First-principles data

[PBEsol on rescaled r²SCAN geometries] VSi2 [P6222], free-standing 0.61 nm diameter [0001] nanowire, 15 atoms per repeat, as V5Si10 (remark: this method missed its lab check on elements' work functions; partly reconstructed from the ideal cut): electron work function = 4.77 eV
[DD-PBE0 on HSE06 geometries] wurtzite ZnO [P6₃mc], defect pair of Cu on the Zn site and Li on the Zn site, charge 0, spin 1, about Cs symmetry, nucleus: O with 1 Cu at 1.85 Å, 2 Zn at 1.97 Å and 1 Li at 2.17 Å, 1.85 Å from the atom with the most spin: ¹⁷O hyperfine coupling (Axx + Ayy + Azz)/3 = -17.3 MHz, A_dip(¹⁷O) (A∥ = A_iso + 2A_dip) = -21.6 MHz, ¹⁷O quadrupolar coupling constant CQ = -4.93 MHz, Voronoi spin population of the atom = 0.313 electrons
[r²SCAN+rVV10] a-SiO₂ surface at a coverage of 4.1 OH/nm², gain peak (mostly the antisymmetric C-H stretch of CH3 bonded to C) in the infrared difference spectrum (after less before, reacting groups only, field normal to the surface, 20 cm-1 line width) of the step O-H* + SiMe3(NEt2) → O-SiMe2(NEt2)* + CH4, lateral cell size 1.5 nm² (remark: not checked against measurements; one small patch, and a learned potential made the glass; the product may have lower forms): infrared intensity per cell of a single line as high as the gain peak = 19 km/mol
[DD-PBE0 on HSE06 geometries] wurtzite GaN [P63mc], Ag on Ga's site, charge -1, spin 1/2, about C3v symmetry, nucleus: N with 3 Ga at 1.88 to 1.90 Å and 1 Ag at 2.20 Å, 3.53 Å from the atom with the most spin, mean of 3 alike: isotropic hyperfine parameter A_iso of ¹⁴N = 3.34 MHz, axial part b of the ¹⁴N hyperfine interaction (A∥ = a_iso + 2b) = 3.37 MHz, CQ(¹⁴N) = -1.05 MHz, Voronoi spin population of the atom = 0.063 electrons
[rev-vdW-DF2] β-Si3N4(0001) with 6.0 F and 6.0 NH per nm², band of the antisymmetric Si-N stretch of NH bonded to two Si (mixed with the bend of NH bonded to two Si; Si-F stretch of F bonded to Si; 9 modes per cell), 1.5 nm² cell (remark: such values missed their lab check in r2SCAN+rVV10): harmonic band position averaged over modes with intensities as weights = 940 1/cm
[LAK ΔSCF on r²SCAN geometries] Ga-Zn-O in the amorphous phase (Ga:Zn at. ratio 5:1), O atom (neighbours Ga at 1.85 Å (which has 5 O), Ga at 1.87 Å (4 O), Ga at 2.02 Å (5 O); 1.45 Å from the defect) at an O vacancy (charge +2; the missing O was bonded to 3 Ga; nearest metals Ga at 1.8 Å, Ga at 2.0 Å, Ga at 2.4 Å, Ga at 3.2 Å and Ga at 3.2 Å) (remark: not checked against measurements; a learned potential made the glass; without the cell's charged background, about 0.2 eV higher per unit of positive charge): core-electron binding energy shift ΔCEBE of O 1s from the O mean in the defect-free film = 0.24 eV
[DFT-PBEsol] Hf₀.₅Zr₀.₅O₂ (polar orthorhombic, No. 29) doped with Ca and Ta on 3.12% and 6.25% of the cation sites respectively, σ = 0, Zr₁₅Hf₁₄Ta₂CaO₆₄ SQS (one configuration), lowest path found for P reversal of 32 f.u., no constraint on the path (remark: not checked against measurements): switching barrier Eb = 51.0 meV per formula unit
[DFT-PBEsol] otherwise H-covered Si(110), band of the rock of SiH3 bonded to Si (mixed with the rock of SiH3 bonded to Ge; 2 modes per cell) at the reacting site after the step Si2H6(g) → SiH3* + SiH3* (at two bonded surface atoms (bare Si and bare Ge)), 1.3 nm² cell (remark: not checked against measurements; the product may have lower forms; rough, from few k-points): sum of the two in-plane components of the infrared intensity per cell = 3.7 km/mol
[DFT-r2SCAN] AlAs [F-43m], missing aluminum atom at the arsenic-terminated core of the 90° Shockley partial, Burgers vector 1/6⟨112⟩, line along ⟨110⟩, glide plane (111), core structure: glide set, with the double-period reconstruction, one defect per 16.1 Å of line: separation between the most favourable binding site and the centre of the dislocation core in charge state -3 = 0.8 angstrom, excess Voronoi volume, in the undecorated dislocation core, of the lowest-energy site for defect charge -3 = 2.6 %
[DFT-HSE06] cubic Y₂O₃, defect pair of Al on the Y site and Ge on the Y site, charge 0, spin 1/2, on the Y site with 6 O at a mean 2.28 Å and the Y site with 6 O at a mean 2.28 Å, about C1 symmetry, nucleus: O with 3 Y at 2.16 to 2.23 Å, 2.63 Å from the atom with the most spin (remark: this charge is never the stable one): integrated p spin density inside the atomic PAW sphere = 0.048 electrons
[RPBE//rev-vdW-DF2] the reaction SiI3OCH(CH3)2* → CH3CH(CH3)O* + SiI3* on Si/Ti-terminated Ti5Si3(0001) (remark: not checked against measurements; the program warned about an electronic state; an adsorbate has partly split): reaction energy E_rxn, non-interacting separate adsorbates = -1.78 eV
[RPBE//rev-vdW-DF2] reaction Ir(C2H4)2(Cp)* → Ir(cyclo[CCHCHCHCH])(C2H4)2* + H* on Ir(111) precovered with 5.6 NH per nm², simulation cell of 1.61 nm² in the surface plane (remark: counts from the reactant's rearranged layer; the search may have missed a lower arrangement of the layer): Ea,app (from the gas-phase reactant) = 1.44 eV